Simulation summary

Crystal, Space group, System, Theory, Remark, Result
barium yttrium tin oxide (Ba₂YSnO₆), "Fm3̄m, No. 225", "sulfur replacing oxygen, 1 out of 18", r²SCAN-L, -, D(E) averaged from about 0.4 eV below to about 0.4 eV above E_F 0.513 states/eV per atom
intermetallic Ag₇PdAl, "Imm2, No. 44", -, EAM (force field), -, bulk modulus B_0 104 GPa
perovskite YbVO₃(001) surface, -, 7.8 Å thin film, PBEsol, -, net magnetic moment μ 0.2 μB per atom
intermetallic Y₅Sc₄In₄(101) surface, "I4/m, No. 87", 13.2 Å thin film, HSE06, -, D(E) averaged from about 0.2 eV below to about 0.2 eV above E_F 0.617 states/eV per atom
Y₃PSbAs, "C2/m, No. 12", -, PET-OMAD-S (machine-learned potential), -, bulk modulus B_0 75 GPa
In₄AlAs₃Sb₂(112̄0) surface, "R3m, No. 160", 4.4 Å thin film, HSE12, doubtful: this k-mesh is coarse for a metal, ionization potential 5.6 eV
TiAu2, I4/mmm, "Mg substituting for Ti, 1 in 9", r2SCAN, -, "cell parameter a 3.440 angstrom; lattice parameter c 8.565 angstrom; doped-site bond distance d_avg, averaged over the 10 nearest neighbours 2.830 angstrom; relative change in volume per atom 0.112 %"
beryllium diphosphide (BeP₂), "C2/c, No. 15", "lithium replacing beryllium (site 2 of 2), 1 out of 8", mTASK, -, computed max. energy gap near E_F 1.223 eV; computed energy gap between occupied and unoccupied states 0.000 eV